DFT results

Task: estimate the DFT-r2SCAN result for a self-trapped hole in barium tin oxide (Ba₄Sn₃O₁₀) (I4/mmm).
Answer: trapping energy 0.38 eV, trap level above the valence band edge 1.21 eV, lattice deformation energy 0.83 eV and hopping barrier 0.07 eV

Q: What does r2SCAN+rVV10 give for Ca2SCl2 (R-3m)?
A: The E_exfol is 10.8 meV/Å^2, the per-atom exfoliation energy is 30 meV atom⁻¹, the E_exf (lower-energy stacking) is 11.6 meV/Å^2 and the monolayer ionization energy is 7.39 eV.

Q: What does DFT-HSE06 give for silicon-site boron neighboring a fluorine interstitial in low quartz (silicon dioxide) (remark: B_Si–F_i(-2) is lower with its parts further apart; B_Si–F_i can rearrange into a lower defect; F_i can rearrange into a lower defect)?
A: The association energy (> 0 is attractive) for E_F at the CBM is -1.48 eV.

Q: What does r2SCAN with HSE06 band edges give for Cu vacancy in CuMg2InS4 (I-42m) (remark: further charges may be stable)?
A: The number of unpaired spins in charge state 0 is 1 and the number of unpaired spins in charge state -1 is 0.00.

Task: estimate the DFT-r2SCAN result for a (101)-oriented surface of layered perovskite distrontium ruthenate (I4/mmm) (outermost layer half a layer of O, subsurface Sr).
Answer: O surface-atom displacement along the outward normal, referenced to the slab center -0.09 Å

Q: What does DFT-HSE06 give for a (101̄4)-oriented surface of 15R-zinc sulphide (outermost layer Zn, subsurface S, from the bulk band edges)?
A: The ionization potential (IP) is 6.6 eV.
In the lab, ZnS (phase not stated) shows an ionisation energy of 7.5 eV.

Task: estimate the r2SCAN+U result for a (010)-oriented surface of Na₂MnGeO₄ (Pc) (outermost layer NaMnO, subsurface O, O and Ge).
Answer: mean of the two principal surface stresses (tension positive) -0.2 N/m

Task: estimate the DFT-r2SCAN result for a (101̄2)-oriented surface of holmium copper silicide (HoCuSi) (P6₃/mmc) (outermost layer CuSi, subsurface 2 Ho).
Answer: mean of the two principal surface stresses (tension positive) 1.5 N/m